r2SCAN+rVV10 predicts that the band of the O-H stretch of hydrogen-bonded OH bonded to Si (the 2nd highest in wavenumber of 3 such; one mode per cell) at the reacting site before the step O-H* + O-Hf(C5H5)(NMe2)2* → (O)2Hf(C5H5)(NMe2)* + HNMe2 (earlier: HfCp(NMe2)3 binds at O-H and loses NMe2 as HNMe2) on a-SiO2 with 4.1 surface OH sites per nm² (cell area 1.5 nm²) (remark: such values missed their lab check in r2SCAN+rVV10; one small patch, and a learned potential made the glass; rough for a hydrogen-bonded group) has a Morse estimate of the anharmonic vibrational wave number of 3180 cm⁻¹.